Computed values

Ca3RhCu (P21/m) by PET-OMAD-S (machine-learned potential) → V/N 24 A^3/atom
AuLi4 (I4/m, No. 87) by PBEsol → heat of formation -0.3 eV per atom
sodium peroxide (P63/mmc, No. 194) by PBEsol (remark: doubtful) → direction-averaged hole mass mh (harmonic mean) 1.948 m_e
ZrTiC2 (P-3m1) by PBEsol → density of electronic states g(E) within roughly 0.4 eV on either side of the Fermi level 0.172 states/eV per atom, Voigt–Reuss–Hill shear modulus 170.2 GPa, Young's modulus (Voigt–Reuss–Hill average) 415.1 GPa, C11 465.8 GPa, C12 130.0 GPa, C13 143.1 GPa
C13H6F3I2N (P212121, No. 19), at 6 gigapascals by HSE06+D3 → calculated band-gap energy 2.5 eV
Li3NbS2Se2 (Cmm2), +0.8% biaxial strain in the (100) plane by r2SCANh → calculated band-gap energy 3.4 eV
EuMgAl3 (I-4m2, No. 119) by r²SCAN → softest optical mode frequency at q = 0 (negative if unstable) 102.1 1/cm
Na2ThAs2 (P-3m1, No. 164) by r²SCAN (remark: doubtful) → direction-averaged hole mass mh (harmonic mean) 1.000 m_e
Ru6Rh6CuNi3 (Fmm2, No. 42) by BEEF-vdW (remark: doubtful: it includes the strain energy of another functional's geometry) → heat of formation 0.1 eV per atom
Ni2GeSi (P21/m), +2% biaxial strain in the (001) plane, other dimensions held by r²SCAN → calculated band-gap energy 0.0 eV
La2NiZrO6 (R-3, No. 148) by r²SCAN (remark: not the ground state) → heat of formation -3.2 eV per atom
Ag5Cu (P4/mmm) by PBEsol (remark: without LO-TO splitting) → highest phonon wavenumber at q = 0 (without LO–TO splitting) 200 1/cm
Ca2RuBiO6 (C2/m, No. 12) by PBEsol → magnetization M 0.3 μB/atom
Hf2Co2Au (P4/mbm, No. 127) by r²SCAN → C33 207.6 GPa, C44 79.77 GPa, νH 0.346, polycrystalline longitudinal elastic wave velocity vl 4.220 km s⁻¹, polycrystalline shear wave velocity 2.045 km s⁻¹, elastic-constant Debye temperature TD 273.8 K
HfTiCo2B6 (C2/m, No. 12), at 5 gigapascals by r²SCAN → unit cell dimension a 17.51 angstrom, lattice constant b 3.195 angstrom, lattice constant c 6.068 angstrom, theoretical density 8.005 g/cm^3, mean NN distance 1.921 angstrom, shortest Co nearest-neighbour distance 1.965 angstrom
lutetium scandate (R3m, No. 160), lattice parameters set to GaScO3 values by LAK → direction-averaged hole mass mh (harmonic mean) 1.068 m_e